Computed values

With r²SCAN+D4, we obtain for AuF₃Xe (#8) a calculated density of 6.24 g/cm3 and an energy relative to competing phases of 74 meV/atom.